| Crystal | System | Functional | Remark | E_surf (mean of both faces, relative to the crystal and free HF and H2O at 0 K) [J m⁻²] | ΔE vs. bulk m-phase (P21/c) and free HF and H₂O at 0 K [meV per cation] | Bulk energy difference ΔE, parent phase minus monoclinic (P21/c) phase [meV per cation] | Substitution energy per O replaced with 2 F, relative to the clean slab, with HF as reactant and H₂O as by-product (negative if exothermic) [eV] | Magnitude of the vacuum potential step across the slab [eV] | Ionization potential change ΔI compared with the bare slab (bulk valence band top to vacuum level, both faces averaged) [eV] |
|---|---|---|---|---|---|---|---|---|---|
| slab model of the antipolar orthorhombic Pbca HfO₂ (100) surface (free-standing, 6 cation layers) | (a, b, c) = (10.0, 5.2, 5.0) Å for indexing, 2:1 F-for-O exchange on both faces, 2 O replaced per face per 26 Å² cell | r2SCAN+rVV10 | not checked against measurements | -0.95 | -236.2 | 24.0 | -2.726 | 0.00 | -0.09 |